DFT results

The reaction N-Ta(NtBu)(NEt2)2* + N2H4 → N-Ta(NtBu)(NEt2)(NHNH2)* + HNEt2 (co-reactant's ligand exchange; following N-H* + Ta(NtBu)(NEt2)3 → N-Ta(NtBu)(NEt2)2* + HNEt2; the grafted Ta is bonded to one NH of the surface) on β-Si3N4(0001) with respective NH2 and NH surface densities of 6.0 and 6.0 nm⁻² (1.50 nm² cell) was studied in transition-state theory on HSE06-D3(BJ)//r2SCAN+rVV10 (remark: r2SCAN+rVV10 missed its lab check on barriers; a higher saddle may lie on the way), where its log10(k/s⁻¹) from the adsorbed state at 300 °C equals 3.2 and its log10(k/s⁻¹) from the adsorbed state at 400 °C equals 4.4.